{"compound": "ordered SrBr1.75Cl0.25", "space_group": "P-43m", "method": "HSE06", "calculated bandgap [eV]": 5.31}
{"compound": "rubidium gold carbide RbAuC2", "space_group": "P4/mmm", "system": "with the lattice vectors of KAuC2", "method": "PBEsol+D3(BJ)", "calculated bandgap [eV]": 1.68}